DFT results

| Compound | Symmetry | Functional | Remark | net spin moment [μB per atom] |
|---|---|---|---|---|
| hexagonal LaNiAl | P-62m | DFT (r2SCAN) | - | 0.00 |
| triclinic Ni17Rh2O20 | P-1 | r2SCAN+U | - | 0.00 |
| hexagonal Fe6Si2P | P-62m | DFT (r2SCAN) | - | 1.34 |
| orthorhombic ErRh3Si2 | Imma | DFT (r2SCAN) | 4f moments left out | 0.00 |
| trigonal RbAgRh2S4 | P-3m1 | hybrid DFT (HSE06) | - | 0.00 |
| Sn3As2Te2S4 | R-3m | r2SCAN+rVV10 | - | 0.00 |
| trigonal Y2O2Te | P-3m1 | r2SCAN+rVV10 | - | 0.00 |
| rhombohedral TlAsO3 | R-3 | r2SCAN+rVV10 | - | 0.00 |
| tetragonal Ba3Y2O5 | I4/mmm | r2SCAN+rVV10 | the magnetic order is undecided | 0.17 |
| tetragonal ZnAl6As4Se4 | I-4m2 | r2SCAN+rVV10 | - | 0.00 |
| orthorhombic Pt3BiSb2 | Cmcm | DFT (PBEsol) | - | 0.00 |
| orthorhombic MgHfO3 | Pnma | DFT (r2SCAN) | - | 0.00 |
| cubic ZrNb3N4 | Pm-3m | DFT (r2SCAN) | - | 0.00 |
| tetragonal CuO | I4/mmm | r2SCAN+U+rVV10 | - | 0.00 |
| monoclinic Sc3TeS | P21/m | DFT (r2SCAN) | - | 0.00 |
| In2AsP | I-42d | DFT (r2SCAN) | - | 0.00 |